We ran r2SCAN on the (010) monoclinic Br$_{2}$ClRb surface (Cm) (slab thickness = 10.2 Å) and found that its electron affinity is 4.33 eV.

When a freestanding sheet of monoclinic HfTe$_{5}$ (Cm) (1-layer slab) is calculated with N12-SX, the electron affinity is 3.99 eV.

We ran HSE06 on the (0001) rhombohedral Sc$_{2}$Te$_{3}$ surface (R$\bar{3}$c) (slab thickness = 13.2 Å) and found that its electron affinity is 4.92 eV.

When the (100) orthorhombic AuKO$_{2}$ surface (Cmcm) (slab thickness = 6.5 Å) is calculated with WC, the electron affinity is 3.12 eV.

When the (010) monoclinic Cs$_{2}$HPbSb surface (P2$_{1}$/m) (slab thickness = 13.9 Å) is calculated with HISS, the electron affinity is 2.64 eV.

When a freestanding sheet of monoclinic PtS$_{6}$Sn$_{2}$ (C2/m) (2-layer) is calculated with GAM, the electron affinity is 4.76 eV.

When the (001) tetragonal BaMoO$_{4}$ surface (slab thickness = 12.6 Å) is calculated with v2-sregTM, the electron affinity is 2.78 eV.

When the (11$\bar{2}$0) rhombohedral HgMnTe$_{2}$ surface (R$\bar{3}$m) (slab thickness = 3.8 Å) is calculated with HSEsol (remark: doubtful: this k-mesh is coarse for a metal), the electron affinity is 4.08 eV.

We ran r2SCAN on the (100) tetragonal AgGaS$_{4}$Zn$_{2}$ surface (I$\bar{4}$2m) (slab thickness = 8.2 Å) and found that its electron affinity is 4.44 eV.

We ran HSEsol on the (001) orthorhombic Gd$_{2}$O$_{5}$Zr surface (Cmcm) (slab thickness = 10.9 Å) and found that its electron affinity is 0.92 eV.

When the (010) monoclinic Pb$_{3}$S$_{5}$Zn$_{2}$ surface (C2/m) (slab thickness = 4.1 Å) is calculated with HSEsol+SOC, the electron affinity is 3.70 eV.

When the (010) surface of GaAlNSb (Cc) (11.2 Å film) is calculated with HSE06, the electron affinity is 3.62 eV.

We ran r2SCAN on the (010) surface of Cu2HfS3 (P21/m) (3.6 Å film) and found that its electron affinity is 4.10 eV.

When a freestanding sheet of monoclinic Mo$_{2}$Se$_{3}$Te (C2/m) (2-layer) is calculated with HISS+SOC, the electron affinity is 3.55 eV.

We ran HSE06 on the (11$\bar{2}$0) rhombohedral Hg$_{3}$Se$_{2}$Te$_{2}$Zn surface (R3m) (slab thickness = 4.4 Å) and found that its electron affinity is 3.58 eV.

When the (111) cubic Br$_{6}$Cs$_{2}$Mn surface (Fm$\bar{3}$m) (slab thickness = 12.2 Å) is calculated with BLYP, the electron affinity is 4.61 eV.

We ran HSE06 on a neutral O vacancy defect (Vac$_\text{O}$) (next to 1 Mg and 2 Si) in a sheet of MgO$_{6}$Si$_{2}$Sn (30 atoms/cell) (remark: doubtful) and found that its electron affinity is 0.79 eV.

When the (010) surface of Sr2Sc2O5 (C2/m) (8.2 Å film) is calculated with BLYP, the electron affinity is 0.45 eV.

We ran rev-vdW-DF2 on a freestanding sheet of trigonal Hf$_{2}$S$_{3}$Se$_{3}$Zr (P31m) (2-layer) (remark: doubtful) and found that its electron affinity is 5.26 eV.

When the (100) orthorhombic AsBiCa$_{2}$Cd surface (Cmc2$_{1}$) (slab thickness = 6.7 Å) is calculated with LDA, the electron affinity is 4.08 eV.

We ran rev-vdW-DF2 on the (010) surface of BaAuSbSe3 (P21/m) (8.1 Å film) and found that its electron affinity is 4.00 eV.

When a (100) surface slab of S$_{3}$Sr (~13 Å thick, outermost S replaced by Se) is calculated with sX-LDA, the electron affinity is 4.08 eV.

We ran HSEsol+SOC on the (110) monoclinic Pb$_{6}$S$_{5}$Te surface (P2/m) (slab thickness = 11.0 Å) and found that its electron affinity is 4.30 eV.

When the (001) monoclinic AlNaSe$_{2}$ surface (C2/m) (slab thickness = 11.3 Å) is calculated with HISS, the electron affinity is 3.17 eV.

We ran PBEsol+D3 on the (11$\bar{2}$0) rhombohedral CdTe$_{4}$Zn$_{3}$ surface (R3m) (slab thickness = 10.9 Å) and found that its electron affinity is 3.59 eV.

We ran r²SCAN+D3(BJ)-ATM on the (10$\bar{1}$1) trigonal Be$_{2}$MgN$_{2}$ surface (P$\bar{3}$m1) (slab thickness = 9.1 Å) and found that its electron affinity is 0.98 eV.

When the (11$\bar{2}$0) rhombohedral In$_{5}$NP$_{2}$Sb$_{2}$ surface (R3m) (slab thickness = 6.3 Å) is calculated with PBEsol (remark: doubtful: the cells may differ in a second way, such as a distortion that only some of them made, so their differences needn't come from the stated change), the electron affinity is 4.38 eV.

When the (100) surface of Ag2CdSiTe4 (I-42m) (9.4 Å film) is calculated with HSE06, the electron affinity is 4.56 eV.

When a freestanding sheet of monoclinic GeSSe$_{9}$Sn$_{4}$ (Cm) (1-layer slab) is calculated with HSE06+D3(BJ) (remark: doubtful), the electron affinity is 5.25 eV.

When the (110) monoclinic Pb$_{2}$SeTe surface (P2/m) (slab thickness = 7.7 Å) is calculated with HSE06, the electron affinity is 3.89 eV.

When a (10-10)-oriented surface of CoAlF6 (R-3, no. 148) (7.2 Å film) is calculated with r2SCAN, the electron affinity is 8.45 eV.

When the (100) orthorhombic Ag$_{2}$GeSTe$_{2}$ surface (Cmc2$_{1}$) (slab thickness = 6.5 Å) is calculated with HSE06, the electron affinity is 4.00 eV.